Computed values

## tetragonal BaLaMnO4 in I4mm
DFT (PBEsol) results
E_f: -2.7 eV per atom

## rhombohedral Ga2SeS in R3m, +2% biaxial strain in (0001), no Poisson relaxation
PET-OMat-S+D3(BJ) (machine-learned potential) results
elastic strain energy: 7.042 meV per atom
average in-plane normal stress (+ tensile, − compressive): 2.339 GPa

## orthorhombic CBrN in Pmmn, under biaxial strain of +0.8% in the (010) plane
HSE06+D3 results
calculated minimum vertical band gap: 6.524 eV
elastic strain energy: 0.139 meV per atom
average in-plane normal stress (+ tensile, − compressive): 0.219 GPa

## VSe in P63/mmc, +2% biaxial strain in the (0001) plane, other dimensions held
HSE06 hybrid DFT results
remark: not the ground state
max. atomic spin moment ms: 2.760 μB
elastic strain energy: 8.811 meV per atom
average in-plane normal stress (+ tensile, − compressive): 3.488 GPa

## triclinic C4H8N10O8 in P-1, under 2 GPa pressure
HSE06+D3(BJ) results
remark: doubtful: the cell isn't fully relaxed
me*: 3.85 m_e

## tetragonal In2Ga2PSb3 in P-4m2, in the In2Al2PSb3 lattice
DFT (PBEsol) results
calculated bandgap energy: 0.0 eV

## Mo3Pd in Pm-3n, on the lattice of Nb3Pd
SevenNet-0 (machine-learned potential) results
speed of sound (longitudinal, polycrystalline): 4.417 km/s
isotropic aggregate VS: 1.575 km/s
elastic-constant Debye temperature TD: 204.3 K

## CoFeBi2O8 in Cmmm, +1.5% biaxial strain in the (100) plane
MACE-MPA-0 (machine-learned potential) results
atomic volume: 13 Å³/atom

## monoclinic HfMnAu6 in C2/m, +2.4% axial strain in the [010] direction
HSE06 hybrid DFT results
calculated bandgap energy: 0.0 eV

## cubic FeIn4 in Im-3m
optB88-vdW results
atomic volume: 24 Å³/atom

## cubic TaRuCu4 in F-43m
r2SCAN meta-GGA results
atomic volume: 13 Å³/atom

## tetragonal ScPdLiAl in I-4m2
DFT (PBEsol) results
remark: without LO-TO splitting
ω_max(Γ): 401 1/cm